With DD-r2SCANH, we obtain for SnGeSeTe [R3m] (at 1 GPa) a calculated band gap of 0.57 eV.

With GGA-PBEsol, we obtain for Ta2SiB [P6_3/mmc] (at the lattice parameters of Ta2GaB) a resistivity from phonons at 300 K (in the basal plane) of 12.44 μΩ cm, a resistivity from phonons at 300 K (along c) of 17.66 μΩ cm, an electron-phonon coupling constant λ of 0.323 and an electrons' mean free path at 300 K of 10.53 nm.

With TM, we obtain for Cu3TaSeS2Te [Cm] a hole mass (harmonic mean over directions) of 0.553 m_e and an energy of mixing from Cu3TaS3Te and Cu3TaSe3Te in the R3m structure of -0.381 meV/atom.

With GGA-PBEsol, we obtain for Zr4InN2S [P-6m2] (on the lattice of Zr4InC2S) a resistivity at 300 K of 33.5 μΩ cm.